DFT results

We ran r2SCAN meta-GGA on the (001) surface of AcNbO4 (space group I41/a) and found that its valence band maximum below the vacuum level is 6.88 eV.
When the (112) surface of Mg2Au3 (space group I4/mmm) is calculated with r2SCAN meta-GGA, the vacuum work function is 4.19 eV.